We ran RPBE + harmonic transition-state theory on rescaled rev-vdW-DF2 geometries and vibrations on F migration at Rh(110) (toward the bulk) (from the most stable adsorbed state of F to its most stable absorbed state at depth ≤ 2.15 Å, at 1.6 atoms/nm²) (remark: not checked against measurements; the saddle leads to a state with a displaced host atom) and found that its log₁₀(k/s⁻¹) at 200 °C is -36.3, its log₁₀(k/s⁻¹) at 300 °C is -27.8 and its log₁₀(k/s⁻¹) at 400 °C is -21.9.

We ran r2SCAN+rVV10 + harmonic transition-state theory on rescaled rev-vdW-DF2 geometries and vibrations on near-surface C out-diffusion in Ru(10$\bar{1}$1) (C areal density 1.5 nm⁻², from the energetically preferred site 2.15–4.3 Å below the surface to that in the top 2.15 Å) (remark: the same calculation in rev-vdW-DF2 missed its lab check) and found that its log₁₀(k/s⁻¹) at 200 °C is -4.6, its log₁₀(k/s⁻¹) at 300 °C is -1.5 and its log₁₀(k/s⁻¹) at 400 °C is 0.7.

We ran RPBE + harmonic transition-state theory on rescaled rev-vdW-DF2 geometries and vibrations on outward diffusion of H at the Si-terminated MnP-type RhSi(011) surface (axes b < a < c, the most weakly bound atom of an adsorbed layer of 10.1 H atoms/nm² (8 per cell), with the others left on the surface, from its most stable site 2.15 to 4.3 Å deep to that up to 2.15 Å deep, no tunneling) (remark: not checked against measurements) and found that its log₁₀(k/s⁻¹) at 200 °C is 9.8, its log₁₀(k/s⁻¹) at 300 °C is 10.4 and its log₁₀(k/s⁻¹) at 400 °C is 10.9.

We ran transition-state theory on r2SCAN+rVV10 on the reaction Ta-N + H2 → Ta-H + H-N of one molecule with one Ta-N bond in amorphous Ta3N5 (at one 2.01 Å bond picked as typical, with the attacked Ta bonded to 6 N, and the leaving N to 4 Ta at angles of 87°, 94° and 152° to the bond) (remark: not checked against measurements; a learned potential made the glass; may be several orders of magnitude too high; the search is unsure in glasses with a metal; the attacked bond doesn't fully break; no tunnelling or back reaction) and found that its log10 of the first-order rate constant in s⁻¹ at 25 °C for a molecule adjacent to the bond is -14.4 and its log₁₀ k$_{eff}$ (effective rate per bond in s⁻¹, equilibrium with 1 bar gas, 25 °C) is -26.9.